With SevenNet-l3i5+D3(BJ) (machine-learned potential), we obtain for a Li-for-Sb substitution (LiSb) (site 2 of 3) in SbTe in P-3m1 (1-in-24 replacement) a substitution energy of -1.2 eV.
Calculations on a Mn-for-Ni substitution (MnNi) in CsCl-type NiAl (1-in-16 replacement) with r2SCAN yield a substitution energy of 1.4 eV.
With PET-MAD-S 1.6 (machine-learned potential), we obtain for a Re-for-Ta substitution (ReTa) in TaB2 in P-3m1 (1-in-18 replacement) a substitution energy of 2.6 eV.
With HSE06, we obtain for a Hf-for-Sc substitution (HfSc) in Y5Sc4In4 in P-1 (1-in-8 replacement) (remark: doubtful: it includes the strain energy of another functional's geometry) a substitution energy of 0.5 eV.